Computed values

Compound  Space group  System  Method  Result
Y2C3N6  C2/m, no. 12  Sm_Y, sublattice concentration 1/6  RS-DDH  calculated gap between filled and empty levels 2.955 eV; net spin moment of the cell 5 μB; largest spin moment on one atom 4.925 μB
In2Al2PAs3  Amm2  Sn substituting for As (site 1 of 2), 1 in 12  AM05  calculated gap between filled and empty levels 0.000 eV